Computed values

Within Boltzmann equation in r2SCAN, ordered Ga0.2Al0.8N (space group Imm2) (temperature: 300, grain: 20) is found to have a mean lattice thermal conductivity at 300 K by the Boltzmann equation in r2SCAN of 111.50 W/(m K), a lattice thermal conductivity in its worst direction at 300 K by the Boltzmann equation in r2SCAN of 76.82 W/(m K), a ratio of the best direction's lattice thermal conductivity to the worst's at 300 K by the Boltzmann equation in r2SCAN of 1.91, a mean width of the phonons, as a share of their frequency, at 300 K by the Boltzmann equation in r2SCAN of 0.23 %, a share of the lattice thermal conductivity that is tunnelling between modes at 300 K by the Boltzmann equation in r2SCAN of 0.24 % and a mean lattice thermal conductivity in r2SCAN at 300 K in grains of 20 nm of 17.5 W/(m K).
Within DFT (PBEsol), BiRe2O6 (space group C2/c) is found to have a resistivity at 300 K of 39 μΩ cm.
Within r2SCAN meta-GGA, Hf4B4BiS (space group P-6m2) is found to have a shear modulus of 113 GPa and a Young's modulus of 279 GPa.
The (101) surface of Ba4SrSn5O15 (space group P4/mmm) was studied in r2SCAN meta-GGA (remark: may be polar), where its surface energy equals 1.4 J/m².
TiSBr (space group Pmmn) was studied in r2SCAN+rVV10, where its formation energy equals -1.6 eV per atom.
the rhombohedral Ni3C(10-14) surface (NSP calculation) was studied in r2SCAN meta-GGA, where its surface energy equals 2.2 J/m².
NbPTe (space group Immm) was studied in r2SCAN+rVV10, where its formation energy equals -0.6 eV per atom.
YSc4O (space group Cmcm) was studied in r2SCAN+rVV10, where its calculated band gap equals 0.0 eV.
the AlB2-type VB2(10-11) surface (space group P6/mmm) was studied in r2SCAN meta-GGA, where its surface energy equals 2.1 J/m².
paramelaconite (Cu4O3) (temperature: 300) was studied in Boltzmann equation in r2SCAN+U (remark: without scattering by spins), where its mean lattice thermal conductivity in r2SCAN+U at 300 K equals 14.2 W/(m K), its lattice thermal conductivity in its worst direction at 300 K by the Boltzmann equation in r2SCAN+U equals 10.30 W/(m K) and its ratio of the best direction's lattice thermal conductivity to the worst's at 300 K by the Boltzmann equation in r2SCAN+U equals 1.57.
Within r2SCAN meta-GGA, ZnSb (space group Pnnm) is found to have a calculated band gap of 0.1 eV. In experiments on ZnSb (orthorhombic, Pbca), the band gap is 0.56 eV (0 K).
Within strained cells' stresses (r2SCAN), ZnAs (space group P21/c) (temperature: 300, bands: hse06, carriers: electrons, doping: 19) is found to have a longitudinal modulus, as AMSET was given it of 123 GPa.
Er2O2S (space group P-3m1) was studied in r2SCAN meta-GGA (remark: 4f moments left out), where its net magnetic moment equals 0.0 μB per atom.
Cs3InSb2 (space group Immm) was studied in HSE06 hybrid DFT, where its calculated least direct gap equals 1.44 eV and its calculated band gap with spin-orbit coupling equals 1.25 eV.
The (105) surface of AgCuHgGeTe4 (space group I-4) was studied in r2SCAN+rVV10, where its surface energy equals 0.5 J/m².
Within r2SCAN meta-GGA, InN (space group R3m) is found to have a formation energy of -0.1 eV per atom. As measured, InN (wurtzite, P63mc) has a formation enthalpy of -21 kJ/mol (298 K).